Sr2As2O2Te3 (C2/m) / PBEsol / B_0: 36 GPa
Al3Ga3P2Sb4 (P3m1), uniaxial strain ∥ [11-20]: +1.5% / PBEsol / strain energy: 1.358 meV atom⁻¹ / uniaxial stress σ (positive in tension): 1.212 GPa